Computed values

When Sr2HfTiO6 (I4/m) is calculated with PW91 (remark: doubtful), the harmonic average of the effective mass of holes over crystal directions is 1.886 m_0.
When a sheet of ZrS2 is calculated with r2SCAN meta-GGA, the CBM depth below vacuum is 5.23 eV.
When GeSi3 (C2/m) is calculated with DFT (PBE), the cell length a is 13.00 angstrom, the unit cell dimension b is 3.921 angstrom, the lattice constant c is 6.784 angstrom, the ρ_calc is 3.062 g/cm3, the mean nearest-neighbour distance is 2.386 angstrom and the cell angle beta (conventional cell) is 100.1 deg.
When InBGaAl2N5 (R3m) is calculated with r2SCAN meta-GGA, the atomic volume is 10.7 A^3/atom.